DFT results

formula; space group; case; method; remark; result
chalcopyrite N2NaP; -; -; HSE06+D3(BJ)-ATM; -; calculated lowest direct bandgap 6.310 eV
Pb2SnS2Te; P3m1; (11-20) surface, 6.5 Å film; PBEsol; -; calculated lowest direct bandgap 0.689 eV
BaF7HPb2Sr; Amm2; -; PBE; doubtful; hole effective mass (harmonic mean over directions) 4.478 m0
InSbSe3; -; neutral selenium-on-antimony antisite defect (Se(Sb)) in a sheet, 20 atoms per supercell; PBEsol; doubtful; N(E) within ~0.4 eV of E_F 0.180 states/eV per atom
LuRu2Si2; I4/mmm; substitutional germanium on the silicon site (Ge(Si)), substituted fraction x = 1/10; r2SCAN+rVV10; -; ΔE_sub 0.68 eV
AlGa2InP4; Cm; (010) surface, 4.0-Å-thick slab; PBE; -; conduction band minimum below the vacuum level 3.71 eV
Ta2As3P; Cm; -; PBEsol; -; shortest interatomic distance 2.410 angstrom
RbS4Sb2; P-1; -; PBE; -; hole effective mass (harmonic mean over directions) 1.212 m0